At the RPBE//rev-vdW-DF2 level, the reaction MoI4* + SiH3* → MoI3* + SiH3I* on Si-terminated hexagonal MoSi2(10-11) (remark: the surface itself rearranges; close to its periodic image, so may depend on the cell's size; only an estimate, as no saddle converged; further bonds break past the saddle) shows a barrier height from the separately adsorbed reactants of 1.40 eV.
According to optB88-vdW//rev-vdW-DF2, the surface reaction RhCl(ads) + H(ads) → Rh(ads) + HCl(ads) on RhAl(110), Al/Rh-terminated (remark: the same calculation in rev-vdW-DF2 missed its lab check) has a barrier height from the separately adsorbed reactants of 1.43 eV.